Formula; Space group; Theory; Valence-band separation Ev1 − Ev2 [eV]
NaZnAsS3; #11; r2SCAN+rVV10; 0.17
MgCdS2; #12; r2SCAN meta-GGA; 0.27